Calculated properties

## 4H-SiC (space group P63mc), interstitial Mo, 4H polytype, charge +3, spin 3/2, about C3v symmetry, nucleus: Mo with 6 C at 2.11 to 2.32 Å and 6 Si at 2.27 to 2.56 Å, part of the defect and with the most spin
DD-PBE0 on HSE06 geometries results
remark: not checked against measurements; the ground state is unsure
quadrupole coupling eQVzz/h of ⁹⁵Mo: -1.12 MHz

## rutile TiO2 (space group P42/mnm), Mo on Ti's site, charge 0, spin 1, about C2h symmetry, nucleus: Mo with 6 O at 1.97 to 2.05 Å, part of the defect and with the most spin
r2SCAN on HSE06 geometries results
remark: not checked against measurements
quadrupole coupling eQVzz/h of ⁹⁵Mo: 3.42 MHz